Computed values

L21 Co2CrSi / GGA-PBE / density of states within about 0.2 eV of the Fermi level 0.547 states/eV per atom / mean Fermi velocity 1.982 10⁵ m/s / spin polarisation near the Fermi level 99.80 % / largest spin moment on one atom 1.935 μB
Co2NiSi6 (I4/mmm), (100) surface, 7.6 Å film / GGA-PBEsol / density of states within about 0.2 eV of the Fermi level 0.543 states/eV per atom
(010)-oriented PtPdSi2 surface (Pmc2_1), 6.1 Å thin film / rev-vdW-DF2 / density of states within about 0.2 eV of the Fermi level 0.490 states/eV per atom
YMnAs2 (P4/nmm), (100) surface, 3.9 Å film / GGA-PBE / density of states within about 0.2 eV of the Fermi level 0.536 states/eV per atom / spin polarisation near the Fermi level -17.51 % / largest spin moment on one atom 2.169 μB
B20 PtAl / LDA (remark: doubtful) / density of states within about 0.2 eV of the Fermi level 0.182 states/eV per atom
SrGaAl, film with its surfaces parallel to the (11-20) planes, thickness ≈ 11 Å, In substituted for the outermost Al / GGA-PBEsol / density of states within about 0.2 eV of the Fermi level 0.799 states/eV per atom
(0001)-oriented ω-titanium surface, 7.5 Å thin film / GGA-PBEsol / density of states within about 0.2 eV of the Fermi level 1.615 states/eV per atom
(010)-oriented IrMoO5 surface (Amm2), 7.9 Å thin film / r²SCAN / density of states within about 0.2 eV of the Fermi level 0.314 states/eV per atom
(100)-oriented PtCu3 surface (P2/m), 8.4 Å thin film / GGA-PBEsol / density of states within about 0.2 eV of the Fermi level 0.466 states/eV per atom
CdI2-type cobalt dioxide, atomically thin sheet, 3L / r2SCAN+D3(BJ) / density of states within about 0.2 eV of the Fermi level 0.656 states/eV per atom / spin polarisation near the Fermi level -97.55 % / largest spin moment on one atom 0.719 μB
FeCo2, film with its surfaces parallel to the (0001) planes, ~12 Å thick ({111} of the parent cubic lattice), outermost Co replaced by Pd / LDA / density of states within about 0.2 eV of the Fermi level 0.923 states/eV per atom / spin polarisation near the Fermi level -49.85 % / largest spin moment on one atom 2.604 μB
(001)-oriented beta-iron monoboride surface (Pnma), 4.0 Å thin film / GGA-PBEsol / density of states within about 0.2 eV of the Fermi level 0.401 states/eV per atom / spin polarisation near the Fermi level -33.80 % / largest spin moment on one atom 2.297 μB
InNbSi2 (R3m) / GGA-PBEsol / density of states within about 0.2 eV of the Fermi level 0.436 states/eV per atom / mean Fermi velocity 4.571 10⁵ m/s
CoSBr (Pmmn), atomically thin sheet, 2L / vdW-DF-cx (remark: doubtful: differences from other cells or methods may come from unequal k-meshes, smearings or other settings) / density of states within about 0.2 eV of the Fermi level 0.328 states/eV per atom
TiTaRu4Al2 (R-3m), (11-20) surface, 10.7 Å film / r²SCAN / density of states within about 0.2 eV of the Fermi level 0.352 states/eV per atom
ordered Sn0.5Ge0.5Sb (R3m) / LDA / density of states within about 0.2 eV of the Fermi level 0.356 states/eV per atom
ordered Zr0.5Ti0.5Se1.5Te0.5 (Pm) / PBE+D3(BJ) / density of states within about 0.2 eV of the Fermi level 0.299 states/eV per atom
TaSSe (R3m), atomically thin sheet, 1L / PBE+D3(BJ) / density of states within about 0.2 eV of the Fermi level 0.798 states/eV per atom
NbMo (Cmmm), (100) surface, 6.5 Å film / WC / density of states within about 0.2 eV of the Fermi level 1.944 states/eV per atom
iridium, film with its surfaces parallel to the (111) planes, thickness ≈ 11 Å, Rh substituted for the outermost Ir / vdW-DF / density of states within about 0.2 eV of the Fermi level 1.381 states/eV per atom
(11-20)-oriented Ti4HgPbC2 surface (P-6m2), 4.7 Å thin film / r²SCAN / density of states within about 0.2 eV of the Fermi level 0.626 states/eV per atom
(101)-oriented silver monoxide surface (P4_2/mmc), 8.3 Å thin film / GGA-PBEsol / density of states within about 0.2 eV of the Fermi level 0.580 states/eV per atom
(010)-oriented orthorhombic platinum silicide surface (Pnma), 5.5 Å thin film / PW91 / density of states within about 0.2 eV of the Fermi level 0.408 states/eV per atom
NiSi, (010) film, about 10 Å thick, with Co for the outermost Ni / AM05 / density of states within about 0.2 eV of the Fermi level 0.425 states/eV per atom / spin polarisation near the Fermi level -8.74 % / largest spin moment on one atom 0.076 μB
LaAl2Pb2 (P-3m1) / GGA-PBE / density of states within about 0.2 eV of the Fermi level 0.476 states/eV per atom / shear modulus (Hill average) 23.65 GPa / Young's modulus (Hill average) 60.29 GPa / elastic constant C11 75.90 GPa / elastic constant C12 31.80 GPa / elastic constant C13 30.93 GPa
FeCo (P-6m2), (11-20) surface, 7.3 Å film / GGA-PBEsol (remark: doubtful) / density of states within about 0.2 eV of the Fermi level 2.481 states/eV per atom
NbMoSe4 (Cm), atomically thin sheet, 2L / r2SCAN+rVV10 / density of states within about 0.2 eV of the Fermi level 0.551 states/eV per atom
(111)-oriented L12 Fe3Pt surface (Pm-3m), 4.2 Å thin film / r²SCAN / density of states within about 0.2 eV of the Fermi level 0.834 states/eV per atom / spin polarisation near the Fermi level -66.55 % / largest spin moment on one atom 3.146 μB
(110)-oriented TiRuO4 surface (I4_1md), 6.9 Å thin film / PW91 / density of states within about 0.2 eV of the Fermi level 0.756 states/eV per atom
CoNiSi2 (Pmm2), (110) surface, 8.7 Å film / LDA / density of states within about 0.2 eV of the Fermi level 0.570 states/eV per atom
(0001)-oriented Pt2Ni surface (P-3m1), 6.5 Å thin film / WC / density of states within about 0.2 eV of the Fermi level 1.453 states/eV per atom / spin polarisation near the Fermi level -71.77 % / largest spin moment on one atom 1.007 μB
NbNiAl2 (I-4m2) / r²SCAN / density of states within about 0.2 eV of the Fermi level 0.831 states/eV per atom / mean Fermi velocity 3.153 10⁵ m/s